r²SCAN run on GaAs (space group F-43m), Cr on Ga's site at the As core of the Lomer edge dislocation, Burgers vector 1/2⟨110⟩, line along ⟨110⟩, glide plane (001), core structure: 5/7 ring, one defect per 16.0 Å of line (remark: this method missed its lab check in Si; may be much too strong, as the cell's other dislocations add to the shear; the crystal between the cell's cores is strongly sheared) finished: segregation energy to the dislocation for charge state 0, sign chosen so that positive means attraction = 0.60 eV
dielectric-dependent r2SCAN hybrid on r2SCAN geometries run on carborundum (space group F-43m, No. 216), interstitial O at the Si core of the 90° Shockley partial, Burgers vector 1/6⟨112⟩, line along ⟨110⟩, glide plane (111), core structure: glide set, with the double-period reconstruction, one defect per 12.3 Å of line (remark: the same calculation in r2SCAN missed its lab check in Si) finished: segregation energy to the dislocation for charge state 0, sign chosen so that positive means attraction = 3.65 eV
r²SCAN run on elemental silicon (space group Fd-3m, No. 227), Ti on Si's site at the 90° Shockley partial, Burgers vector 1/6⟨112⟩, line along ⟨110⟩, glide plane (111), core structure: glide set, with the single-period reconstruction, one defect per 15.4 Å of line (remark: this method missed its lab check; the clean core has a lower form, which was corrected for) finished: segregation energy to the dislocation for charge state 0, sign chosen so that positive means attraction = 1.45 eV, segregation energy to the dislocation for charge state -1, sign chosen so that positive means attraction = 1.61 eV
r²SCAN run on indium monophosphide (space group F-43m, No. 216), N on P's site at the P core of the 30° Shockley partial, Burgers vector 1/6⟨112⟩, line along ⟨110⟩, glide plane (111), core structure: glide set, with its core atoms paired along the line, one defect per 16.7 Å of line (remark: this method missed its lab check in Si) finished: segregation energy to the dislocation for charge state 0, sign chosen so that positive means attraction = 0.49 eV
HSE06 on r2SCAN geometries run on gallium monophosphide (space group F-43m, No. 216), Mg on Ga's site at the P core of the Lomer edge dislocation, Burgers vector 1/2⟨110⟩, line along ⟨110⟩, glide plane (001), core structure: 5/7 ring, one defect per 15.4 Å of line (remark: the same calculation in r2SCAN missed its lab check in Si; includes the potential of a charged line, which depends on the cell; the crystal between the cell's cores is strongly sheared) finished: segregation energy to the dislocation for charge state -1, sign chosen so that positive means attraction = 1.35 eV